Calculated properties

formula  symmetry  system  method  remark  result
wurtzite-structured Al0.67Sc0.33N(0001) thin film with ruthenium (0001) top and bottom electrodes shorted together  -  8 cation planes thick, ordered alloy with zigzag chains of the rarer cation, hcp Ru strained to fit the film, abrupt single-domain model, with 1/3 N removed for each outermost cation at its top interface, polarized toward the top interface  PBEsol with a finer k-mesh on r2SCAN+rVV10 geometries  not checked against measurements; includes any change in the interface's reconstruction  energy change from the stoichiometric interface (relative to N2 at 0 K, uncorrected) 2.57 eV per N removed
h-BN  P63/mmc  B on N's site next to Si on B's site, at the measured lattice, charge +1, atom: Si with 3 N at 1.70 to 1.92 Å and 1 B at 1.85 Å, part of the defect  HSE06 ΔSCF on r2SCAN geometries  such values missed their lab check; the frozen core may make Si's shifts 10 to 20% too large  core-level Si 2p binding-energy shift (relative to Si on B's site at charge +1) -0.87 eV
amorphous mixed oxide of indium, gallium and zinc in the atomic proportions 1:2:1  -  O atom (bonded to 1 In, 1 Ga and 1 Zn; 3.43 Å from the defect) at an O vacancy holding one H (charge -1; as H on metal; the missing O was bonded to 2 In and 1 Ga; nearest metals Zn at 1.6 Å, Ga at 1.7 Å, In at 2.3 Å, In at 2.5 Å and In at 3.7 Å)  r2SCAN  such values missed their lab check; a learned potential made the glass; metals trap two of the electrons, and in HSE06 such forms are almost never as stable as charge +1  quadrupole coupling C_Q of ¹⁷O 4.82 MHz; field-gradient asymmetry η 0.45
theta-Al2O3  -  N(O)-Hf(Al) pair, energetically preferred configuration in each charge state  r2SCAN  not checked against measurements  transition level above valence band (0/-1) 5.26 eV; pressure coefficient of the transition level's height above the valence band (0/-1) 9 meV/GPa; pressure coefficient of the transition level's depth below the conduction band (0/-1) 36 meV/GPa
sinoite (Si2N2O)  -  Ge(Si) defect, charge -2, atom: Ge with 1 O at 1.83 Å and 2 N at 2.03 to 2.04 Å, part of the defect  PBEsol ΔSCF on r2SCAN geometries  such values missed their lab check; metastable, as the same atoms form a lower defect  core-level Ge 2p binding-energy shift (relative to Ge on Si's site at charge 0) -3.08 eV
amorphous Ga-Zn oxide (Ga:Zn = 1:5)  -  O atom (bonded to 2 Ga and 1 Zn; 3.04 Å from the defect) at interstitial H (charge -1; as a hydroxyl; nearest metals Ga at 2.4 Å, Zn at 2.4 Å, Zn at 2.8 Å, Zn at 3.0 Å and Zn at 3.1 Å)  HSE06 on r2SCAN geometries  such values missed their lab check; a learned potential made the glass; metals trap two of the electrons, and in HSE06 such forms are almost never as stable as charge +1; includes a lasting rearrangement of the glass  quadrupole coupling C_Q of ¹⁷O 4.62 MHz
MoS2 (monolayer)  -  one impact of a neutral 25 eV F atom, 0° incidence, targeted 0.1 Å from the highest Mo, straight-line path 1.77 Å from one top-layer S atom and 1.80 Å from another, 0 K slab, z positive into the surface from the host's highest atom  r2SCAN molecular dynamics  one trajectory, not a mean  distance from the projectile to its nearest atom (at 0.6 fs) 3.28 Å; distance from the projectile to its nearest atom (at 4.5 fs) 2.77 Å; distance from the projectile to its nearest atom (at 8.4 fs) 2.32 Å; distance from the projectile to its nearest atom (at 12.4 fs) 1.96 Å; distance from the projectile to its nearest atom (at 16.6 fs) 1.78 Å; distance from the projectile to its nearest atom (at 22.2 fs) 1.29 Å
one Ni interstitial in carbon-doped oxide (SiCOH) with a methyl-to-Si ratio of 1/3  -  defect charge +2, energetically preferred site of each cell, arithmetic mean over cells  r2SCAN  this method missed its lab check; the glass is a bond-switching model  distance from Ni to its nearest atom 2.04 Å